Crystal & Space group & System & Theory & Result \\
\hline
InP (indium(III) phosphide) & - & film, in (110) orientation,, about 12 Å thick, with As for the outermost P & HSE06@PBE & EA 3.6 eV \\
MgScGe2 & Amm2 & (010) surface, 4.0 Å film & PBEsol & surface energy 1.3 J m-2 \\
CoNiSi$_{4}$ & Pmmn, no. 59 & neutral nitrogen at an interstitial site, 24-atom cell, from the pure elements & PBEsol & formation energy E$_{f}$ 1.7 eV \\
In2GaAl3As6 & C2/m & neutral In vacancy, 36-atom cell & r2SCAN & mean outward relaxation of the nearest neighbours around the defect -0.123 Å; greatest distance moved by any host atom 0.638 Å \\
TaRu$_{3}$ & Pm$\bar{3}$m, no. 221 & neutral vacant ruthenium site, 32-atom cell, Ta-rich & r2SCAN & formation energy E$_{f}$ 2.2 eV \\
GaAl2PAs2 & I-4m2 & - & r2SCAN & hole conductivity effective mass (directional harmonic mean) 0.243 m_0 \\
HfIn & Pnma, no. 62 & - & PET-OMat-S (machine-learned potential) & cell volume per atom 23 Å3/atom \\
Sn2Pt2S3Se5 & Pm & sheet, 1 layer & HSE06@PBE & calculated band-gap energy 2.1 eV \\